compound  system  method  remark  result
non-crystalline In–Ga–Zn oxide with [In]:[Ga]:[Zn] = 4:2:3  Zn atom (neighbours O at 1.94, 1.97 and 1.99 Å; H at 1.70 Å; nearest metal In at 2.97 Å; 1.7 Å from the defect) at an O vacancy holding one H (charge +1; as H on metal; the missing O was bonded to 1 In, 1 Ga and 2 Zn; nearest metals Zn at 1.8 Å, Zn at 2.1 Å, In at 2.5 Å, Ga at 2.9 Å and Zn at 3.4 Å)  HSE06 on r²SCAN geometries  such values missed their lab check; a learned potential made the glass  quadrupole coupling C_Q of ⁶⁷Zn 17.0 MHz; field-gradient asymmetry η 0.14
non-crystalline In–Ga–Zn oxide with [In]:[Ga]:[Zn] = 1:3:6  Zn atom (bonded to 4 O; 2.69 Å from the defect) at an O vacancy holding two H (charge +2; as one H on metal and a hydroxyl; the missing O was bonded to 1 In, 1 Ga and 2 Zn; nearest metals Ga at 1.9 Å, Zn at 2.0 Å, Zn at 2.2 Å, In at 3.1 Å and Ga at 3.5 Å)  LAK on r²SCAN geometries  such values missed their lab check; a learned potential made the glass; the sign means little, as η is near 1  quadrupole coupling C_Q of ⁶⁷Zn -11.9 MHz